According to optB88-vdW//rev-vdW-DF2, the reaction CH3OH* + F* → CH3O* + HF* on Ir(211) precovered with 12.8 F per nm² (1.09 nm² cell) (remark: the same calculation in rev-vdW-DF2 missed its lab check on clean surfaces' barriers; the layer rearranges into a higher form than its reference, and a lower one may exist; the top lies below the separated reactants or products) has an activation energy relative to the separately adsorbed reactants of 0.62 eV.